{"formula": "SnGeSeTe", "sg": "R3m, rhombohedral", "xc": "rSCAN", "theoretical minimum direct energy gap [eV]": 0.458}
{"formula": "Fe5Pt3", "sg": "P4/mmm", "xc": "SevenNet-l3i5 (machine-learned potential)", "average volume per atom [A^3/atom]": 13.7}
{"formula": "KTlRuF6", "sg": "F-43m", "xc": "GGA-PBEsol", "average volume per atom [A^3/atom]": 16.5}
{"formula": "AgBiTe₂", "sg": "P4/mmm, tetragonal", "xc": "HSE", "remark": "doubtful: it includes the strain energy of another functional's geometry", "formation energy per atom [eV/atom]": -0.09}
{"formula": "CsUAuS₃", "sg": "Cmcm, orthorhombic", "xc": "DFT-LDA", "magnetic moment per atom [μB/atom]": 0.33}
{"formula": "In2Al2Ga2Te5Se", "sg": "Cm", "case": "+4.5% uniaxial strain along [010]", "xc": "HSE06+D3", "theoretical minimum direct energy gap [eV]": 1.328, "strain energy [meV atom⁻¹]": 10.74, "σ (uniaxial, tension positive) [GPa]": 2.394}
{"formula": "AgHg₂ScSe₂S₂", "sg": "P1, triclinic", "xc": "B1WC", "theoretical minimum direct energy gap [eV]": 1.715}
{"formula": "CaInAsSe", "sg": "R3m, rhombohedral", "xc": "r²SCAN", "C33 [GPa]": 77.11, "C44 [GPa]": 0.76, "ν_H": 0.425}
{"formula": "Sc3YN2", "sg": "P63/mmc", "xc": "GGA-PBEsol", "formation energy per atom [eV/atom]": -1.36}
{"formula": "C₆H₈N₂O₂", "sg": "P2₁/c, monoclinic", "case": "at 1.5 GPa", "xc": "PET-OMat-S+D3(BJ) (machine-learned potential)", "remark": "without LO-TO splitting", "ω_max(Γ) [cm⁻¹]": 3141}
{"formula": "HfZr3STe7", "sg": "P3m1", "case": "+1.6% biaxial strain in the (0001) plane", "xc": "r²SCAN", "electronic density of states near the Fermi level (within about 0.4 eV) [states/eV per atom]": 0.228}
{"formula": "Ni₂Pd₈Ga", "sg": "C2/m, monoclinic", "xc": "PET-OMat-S (machine-learned potential)", "isotropic shear modulus μ (Hill approximation) [GPa]": 42.93, "E_Hill [GPa]": 118.4, "ν_H": 0.379, "longitudinal wave velocity of the polycrystalline aggregate [km/s]": 4.516, "polycrystalline shear wave velocity [km/s]": 1.991, "Debye characteristic temperature from elastic data [K]": 274.5}